Simulation summary

PBE+U run on Mg3O6RhV [R-3c] finished: computed gap between filled and empty bands at the mesh's k-points, which can be wider than the band gap (0 if under 0.1 eV) = 1.01 eV
DFT-PBE run on HoCoGa [Pnma] (remark: 4f levels left out) finished: computed gap between filled and empty bands at the mesh's k-points, which can be wider than the band gap (0 if under 0.1 eV) = 0.00 eV
DFT-PBE run on Zr4Ni2P5 [P-3m1] finished: computed gap between filled and empty bands at the mesh's k-points, which can be wider than the band gap (0 if under 0.1 eV) = 0.00 eV
PBE+U run on GdCu9In2 [P4/mbm] finished: computed gap between filled and empty bands at the mesh's k-points, which can be wider than the band gap (0 if under 0.1 eV) = 0.00 eV
DFT-PBE run on BCo2CrNb3 [Fd-3m] finished: computed gap between filled and empty bands at the mesh's k-points, which can be wider than the band gap (0 if under 0.1 eV) = 0.00 eV
DFT-PBE run on La3Ni2Ga9 [Immm] finished: computed gap between filled and empty bands at the mesh's k-points, which can be wider than the band gap (0 if under 0.1 eV) = 0.00 eV
DFT-PBE run on Y4Co2NiAl16 [P4/mmm] finished: computed gap between filled and empty bands at the mesh's k-points, which can be wider than the band gap (0 if under 0.1 eV) = 0.00 eV
PBE+U run on F7LiNi3 [C2/c] finished: computed gap between filled and empty bands at the mesh's k-points, which can be wider than the band gap (0 if under 0.1 eV) = 3.40 eV